formula; symmetry; case; theory; largest spin moment on one atom [μB]
triclinic H₁₂CuSnN₂O₆; #2; +3% biaxial strain in the (100) plane, other dimensions held; HSE06; 0.705